DFT results

| crystal | symmetry | measured | method | result |
|---|---|---|---|---|
| GeOSr₃ | Pnma | - | r²SCAN+rVV10 | crystallographic density Dx 4.58 g/cc; formation energy ΔEcp relative to the most competing phases -22 meV per atom; cohesive energy per atom 4.18 eV atom⁻¹ |
| LaO₆PdSb | P312 | - | r²SCAN | crystallographic density Dx 6.19 g/cc; formation energy ΔEcp relative to the most competing phases -38 meV per atom; cohesive energy per atom 4.98 eV atom⁻¹ |
| Zn2Cr5(PO4)6 | P-1 | - | r²SCAN+rVV10 | crystallographic density Dx 4.00 g/cc; formation energy ΔEcp relative to the most competing phases 7 meV per atom; cohesive energy per atom 5.40 eV atom⁻¹ |
| C₂HfTi | R3̄m | - | r²SCAN | crystallographic density Dx 9.17 g/cc; formation energy ΔEcp relative to the most competing phases 47 meV per atom; cohesive energy per atom 7.55 eV atom⁻¹; DOS at the Fermi level 0.12 per eV per atom |
| ScC (scandium monocarbide) | I4/mmm | ScC (hexagonal): density = 3.577 g/cm³ (X-ray) | r²SCAN | crystallographic density Dx 3.37 g/cc; formation energy ΔEcp relative to the most competing phases 400 meV per atom; cohesive energy per atom 6.02 eV atom⁻¹; DOS at the Fermi level 0.36 per eV per atom |
| As₄Fe | C222₁ | - | r²SCAN | crystallographic density Dx 6.74 g/cc; formation energy ΔEcp relative to the most competing phases 30 meV per atom; cohesive energy per atom 3.28 eV atom⁻¹ |
| Hf3C2N | Immm | - | r²SCAN | crystallographic density Dx 13.01 g/cc; formation energy ΔEcp relative to the most competing phases -7 meV per atom; cohesive energy per atom 7.95 eV atom⁻¹; DOS at the Fermi level 0.17 per eV per atom |
| BaV₂O₆ (barium metavanadate) | C222 | - | r²SCAN | crystallographic density Dx 3.92 g/cc; formation energy ΔEcp relative to the most competing phases -12 meV per atom; cohesive energy per atom 6.00 eV atom⁻¹ |
| Ra2Mn2Sb2O | P63/mmc | - | r²SCAN+rVV10 | crystallographic density Dx 6.78 g/cc; formation energy ΔEcp relative to the most competing phases -21 meV per atom; cohesive energy per atom 3.97 eV atom⁻¹ |
| SiSe | Pnma | - | optB86b-vdW | crystallographic density Dx 4.13 g/cc; formation energy ΔEcp relative to the most competing phases 148 meV per atom; DOS at the Fermi level 0.03 per eV per atom |
| HScSn | Pnma | - | r²SCAN | crystallographic density Dx 5.34 g/cc; formation energy ΔEcp relative to the most competing phases 159 meV per atom; cohesive energy per atom 3.66 eV atom⁻¹; DOS at the Fermi level 0.25 per eV per atom |
| BaSb₂Sn | I4/mcm | - | r²SCAN+rVV10 | crystallographic density Dx 6.20 g/cc; formation energy ΔEcp relative to the most competing phases 7 meV per atom; cohesive energy per atom 3.49 eV atom⁻¹; DOS at the Fermi level 0.15 per eV per atom |
| AsCuGeTe | I2₁2₁2₁ | - | r²SCAN+rVV10 | crystallographic density Dx 5.87 g/cc; formation energy ΔEcp relative to the most competing phases 44 meV per atom; cohesive energy per atom 3.48 eV atom⁻¹ |
| LaSe₂ (lanthanum diselenide) | Immm | - | r²SCAN+rVV10 | crystallographic density Dx 5.62 g/cc; cohesive energy per atom 5.18 eV atom⁻¹ |
| CrB-type GaLa | Cmcm | - | r²SCAN | crystallographic density Dx 6.18 g/cc; cohesive energy per atom 4.08 eV atom⁻¹; DOS at the Fermi level 0.65 per eV per atom |
| Al₃CrO₈Zn₂ | R3̄m | - | r²SCAN+U | crystallographic density Dx 4.82 g/cc; formation energy ΔEcp relative to the most competing phases 2 meV per atom |